Simulation summary

Crystal; Case; Functional; Shortest hydrogen bond at the most stable domain-wall position [Å]; Bader charge of H at its most stable site at the domain wall [e]; Minimum bond length at H in the domain where the defect is lowest in energy [Å]; Q_B(H), lower-energy domain [e]
H in place of N at the 180° domain wall on (10-10) in wurtzite AlN; the zigzag inversion boundary IDB*, charge +2, one defect per 93 Å² of wall; r2SCAN+rVV10; 1.97; -0.88; 2.00; -0.88
interstitial proton attached to O at the 180° domain wall lying in the (100) plane of the polar o-phase (Pca2₁) of ZrO2; with the tetragonal pattern reversed and the polar layers in register, charge +1, defect at (0.25, 0.75, 0.25) of the non-polar parent's cell, 3-fold O site, one defect per 51 Å² of wall; r2SCAN+rVV10; 0.97; 0.57; 0.97; 0.57
a proton bound to O at the 180° domain wall on (10-10) in wurtzite ZnO; the zigzag inversion boundary IDB*, charge +1, one defect per 101 Å² of wall; r2SCAN+rVV10; 0.97; 0.55; 0.97; 0.53
substitutional hydrogen at the O site in the 180° polarization domain wall lying on (010) in Pca2_1 Hf0.5Zr0.5O2; with the tetragonal pattern reversed and the polar layers in register, which is locally Pbca, cations ordered in planes that alternate along c, charge +1, defect at (0.25, 0.75, 0.25) of the non-polar parent's cell, 3-fold O site, one defect per 53 Å² of wall; r2SCAN+rVV10; 2.10; -0.65; 2.10; -0.65